crystal; symmetry; theory; result; expt.
hexagonal barium cobaltite; -; r2SCAN+U shifted to the HSE06 gap; "refractive index at 589 nm (across c) 2.35; refractive index at 589 nm (along c) 2.71"; -
germanium monosulfide; P6_3mc; r2SCAN+rVV10 shifted to the HSE06 gap; "refractive index at 589 nm (across c) 3.16; refractive index at 589 nm (along c) 3.08"; GeS (Pnma): refractive index 3.267 (at 589 nm)
C12H20Cl2ORuS; P-1; r2SCAN+rVV10 shifted to the HSE06 gap; "refractive index at 589 nm (at 58° from a) 1.78; refractive index at 589 nm (at 31° from b) 1.81; refractive index at 589 nm (at 38° from c) 1.88"; -
RbAuH3; I4/mmm; r2SCAN shifted to the HSE06 gap; "refractive index at 589 nm (across c) 2.45; refractive index at 589 nm (along c) 2.12"; -
CsRb2Au3P2; R-3m; r2SCAN+rVV10 shifted to the HSE06 gap; "refractive index at 589 nm (across c) 3.48; refractive index at 589 nm (along c) 2.91"; -
Ag2BiScS4; P2/m; r2SCAN shifted to the HSE06 gap+SOC; "refractive index at 589 nm (nearly perpendicular to the bc plane) 3.94; refractive index at 589 nm (along b) 4.60; refractive index at 589 nm (at 9° from c) 5.00"; -
YAgSe2; P2_12_12_1; r2SCAN shifted to the HSE06 gap; "refractive index at 589 nm (along a) 2.90; refractive index at 589 nm (along b) 3.01; refractive index at 589 nm (along c) 3.00"; -
β-indium iodate; -; r2SCAN+rVV10 shifted to the HSE06 gap; "refractive index at 589 nm (across c) 2.11; refractive index at 589 nm (along c) 2.02"; -
K3Sb4O10(BO3); P-1; r2SCAN shifted to the HSE06 gap; "refractive index at 589 nm (nearly perpendicular to the ac plane) 1.75; refractive index at 589 nm (at 8° from a) 1.76; refractive index at 589 nm (nearly perpendicular to the ab plane) 1.77"; -
ferroelectric colemanite (CaB3O4(OH)3·H2O); -; r2SCAN shifted to the HSE06 gap; "refractive index at 589 nm (along b) 1.59; refractive index at 589 nm (at 28° from a) 1.59; refractive index at 589 nm (at 49° from c) 1.61"; Ca2B6O11(H2O)5 (colemanite, P21/c): refractive index 1.592 (at 589 nm)
Ga(SO4)F; C2/c; r2SCAN shifted to the HSE06 gap; "refractive index at 589 nm (at 53° from a) 1.63; refractive index at 589 nm (along b) 1.64; refractive index at 589 nm (at 23° from c) 1.64"; -
TlYCl4; C2/c; r2SCAN+rVV10 shifted to the HSE06 gap; "refractive index at 589 nm (along b) 1.87; refractive index at 589 nm (perpendicular to the ab plane) 1.87; refractive index at 589 nm (along a) 1.90"; -
(NH4)2TiP4O13; P-1; r2SCAN+rVV10 shifted to the HSE06 gap; "refractive index at 589 nm (at 48° from b) 1.65; refractive index at 589 nm (at 42° from c) 1.67; refractive index at 589 nm (at 32° from a) 1.71"; -
Cu2ZnO4; I41/a; r2SCAN shifted to the HSE06 gap; "refractive index at 589 nm (across c) 3.47; refractive index at 589 nm (along c) 4.04"; -
BaSrMgSe3; Pnma; r2SCAN+rVV10 shifted to the HSE06 gap; "refractive index at 589 nm (along a) 2.35; refractive index at 589 nm (along b) 2.32; refractive index at 589 nm (along c) 2.35"; -
AgIr2F11; I4/mcm; r2SCAN shifted to the HSE06 gap; "refractive index at 589 nm (across c) 0.01; refractive index at 589 nm (along c) 2.17"; -
Ga4GeS7; Pc; r2SCAN shifted to the HSE06 gap; "refractive index at 589 nm (along b) 2.45; refractive index at 589 nm (along a) 2.47; refractive index at 589 nm (perpendicular to the ab plane) 2.55"; -
ordered Ga0.5Al1.5O3; R-3; r2SCAN shifted to the HSE06 gap; "refractive index at 589 nm (across c) 1.78; refractive index at 589 nm (along c) 1.76"; -
jarandolite (CaB3O4(OH)3); -; r2SCAN shifted to the HSE06 gap; "refractive index at 589 nm (at 45° from c) 1.59; refractive index at 589 nm (along b) 1.61; refractive index at 589 nm (at 37° from a) 1.63"; -
C8H16N2O4; P2_1; r2SCAN+rVV10 shifted to the HSE06 gap; "refractive index at 589 nm (along b) 1.56; refractive index at 589 nm (at 21° from c) 1.57; refractive index at 589 nm (at 30° from a) 1.62"; -
CsLuSe2; R-3m; r2SCAN+rVV10 shifted to the HSE06 gap; "refractive index at 589 nm (across c) 2.47; refractive index at 589 nm (along c) 2.39"; -
Fe2GaCl8; Cm; r2SCAN+U+rVV10 shifted to the HSE06 gap; "refractive index at 589 nm (along b) 1.88; refractive index at 589 nm (at 32° from a) 1.92; refractive index at 589 nm (at 31° from c) 1.99"; -
C24H24N2O2; P-1; r2SCAN+rVV10 shifted to the HSE06 gap; "refractive index at 589 nm (at 47° from b) 1.61; refractive index at 589 nm (at 11° from a) 1.86; refractive index at 589 nm (at 34° from c) 1.98"; -
BiMg2O2(PO4); Pnma; r2SCAN shifted to the HSE06 gap+SOC; "refractive index at 589 nm (along a) 1.83; refractive index at 589 nm (along b) 1.93; refractive index at 589 nm (along c) 1.89"; -
Bi2ScRhO6; P2_1/c; r2SCAN shifted to the HSE06 gap+SOC; "refractive index at 589 nm (along c) 2.73; refractive index at 589 nm (along b) 2.74; refractive index at 589 nm (perpendicular to the bc plane) 2.80"; -
Ba3CaLa2Cu6O13; Cm; r2SCAN shifted to the HSE06 gap; "refractive index at 589 nm (along c) 2.26; refractive index at 589 nm (along a) 2.68; refractive index at 589 nm (along b) 3.02"; -
Tl2MnBr3F; Immm; r2SCAN+U+rVV10 shifted to the HSE06 gap; "refractive index at 589 nm (along a) 2.19; refractive index at 589 nm (along b) 2.29; refractive index at 589 nm (along c) 2.26"; -
KCdRuCl6; P312; r2SCAN+rVV10 shifted to the HSE06 gap; "refractive index at 589 nm (across c) 2.02; refractive index at 589 nm (along c) 1.82"; -
Sr2SmBiO6; P2_1/c; r2SCAN shifted to the HSE06 gap; "refractive index at 589 nm (perpendicular to the ab plane) 2.03; refractive index at 589 nm (along b) 2.05; refractive index at 589 nm (along a) 2.05"; -
CaF2; Pnma; r2SCAN shifted to the HSE06 gap; "refractive index at 589 nm (along a) 1.51; refractive index at 589 nm (along b) 1.51; refractive index at 589 nm (along c) 1.52"; "CaF2 (fluorite): refractive index 1.434 (single crystal, average index); CaF2 (phase not stated): refractive index 1.434 (bulk value)"
BaCu2F6; P2_1/m; r2SCAN shifted to the HSE06 gap; "refractive index at 589 nm (at 31° from c) 1.47; refractive index at 589 nm (along b) 1.51; refractive index at 589 nm (at 31° from a) 1.53"; -
BiAlO3; C2/c; r2SCAN shifted to the HSE06 gap; "refractive index at 589 nm (along b) 2.39; refractive index at 589 nm (along c) 2.42; refractive index at 589 nm (perpendicular to the bc plane) 2.43"; -